{"compound": "FeSi-type RhSn", "system": "(001) facet, 10.2 Å thick layer", "method": "DFT (PBEsol)", "electronic density of states near the Fermi level (within about 0.2 eV) [states/eV per atom]": 0.523}
{"compound": "Ag", "space_group": "Fm-3m", "system": "(111) surface, 18.7 Å film", "method": "DFT (PBE)", "electronic density of states near the Fermi level (within about 0.2 eV) [states/eV per atom]": 0.276}
{"compound": "ordered PdGe0.5Si0.5", "space_group": "Pmc21, No. 26", "method": "DFT (PBE)", "electronic density of states near the Fermi level (within about 0.2 eV) [states/eV per atom]": 0.253}
{"compound": "rock-salt hafnium carbide", "space_group": "Fm-3m, No. 225", "system": "(001) facet, 4.7 Å thick layer", "method": "RPBE", "remark": "doubtful", "electronic density of states near the Fermi level (within about 0.2 eV) [states/eV per atom]": 0.122}